| crystal | case | method | remark | infrared intensity lost (per cell, as that of one line of the same height) [km/mol] |
|---|---|---|---|---|
| α-cristobalite SiO₂(101) surface with 4.9 single silanol groups per nm² | loss peak (mostly the O-H stretch of hydrogen-bonded OH bonded to Si; the lower in wavenumber of 2 such) in the infrared difference spectrum (after less before, reacting groups only, field normal to the surface, 20 cm-1 line width) of the step Hf-O-H* + SiCl4 → Hf-O-SiCl3* + HCl (earlier: HfCl4 binds at O-H and loses Cl as HCl, then H2O replaces the grafted group's Cl with OH, releasing HCl (three times)), 1.6 nm² cell | r2SCAN+rVV10 | not checked against measurements; the product may have lower forms | 67 |
| Si(001)(2×1)-H | loss peak (mostly the Ge-H stretch of GeH bonded to Ge and two Si) in the infrared difference spectrum (after less before, reacting groups only, field normal to the surface, 20 cm-1 line width) of the step BH3(g) + H* → BH2* + H2(g) (at a surface Ge atom next to Ge), 2.4 nm² cell | r2SCAN+rVV10 | not checked against measurements; this method's intensities are noisy on Si and Ge, and weak ones by twofold or more; the product may have lower forms | 52 |
| β-Si3N4(0001) with 6.0 NH2 and 6.0 NH per nm² | loss peak (mostly the antisymmetric N-H stretch of weakly hydrogen-bonded NH2 bonded to Si) in the infrared difference spectrum (after less before, reacting groups only, field normal to the surface, 20 cm-1 line width) of the step N-H* + HfCp(NMe2)3 → N-Hf(C5H5)(NMe2)2* + HNMe2, 1.5 nm² cell | r2SCAN+rVV10 | not checked against measurements; the product may have lower forms | 4.8 |